{"formula": "wurtzite ZnO with 16.7% Mg on the cation sublattice", "case": "(0001) epitaxial film, +2% biaxial strain, alloy modeled by one Zn₄₀Mg₈O₄₈ SQS", "xc": "r2SCAN+rVV10", "remark": "not checked against measurements", "static permittivity perpendicular to c (at fixed strain)": 8.24, "static permittivity along c (at fixed strain)": 9.45}
{"formula": "wurtzite gallium nitride", "sg": "P6₃mc", "case": "gold-for-gallium substitution (AuGa), most stable configuration of each charge state", "xc": "HSE06", "remark": "not checked against measurements", "transition level above valence band (+1/0) [eV]": 0.87, "pressure coefficient of the transition level's height above the valence band (+1/0) [meV/GPa]": -2, "pressure coefficient of the transition level's depth below the conduction band (+1/0) [meV/GPa]": 40}